First-principles data

Crystal; Case; Theory; Remark; Adsorption energy (negative if bound) [eV]; Change in adsorption energy from the clean surface (positive if weaker) [eV]
adsorbed SiCl4 on Si-terminated TaSi2(10-12) carrying 15.7 pre-adsorbed F per nm²; periodic surface cell of 1.53 square nanometres; optB88-vdW//rev-vdW-DF2; "the same calculation in rev-vdW-DF2 missed its lab check on clean surfaces; the surface itself rearranges; the layer rearranges into a lower form than its reference; the layer has a lower arrangement that the search missed; the search may have missed a lower arrangement of the layer; may include a further rebuilding of the surface"; -0.47; 0.05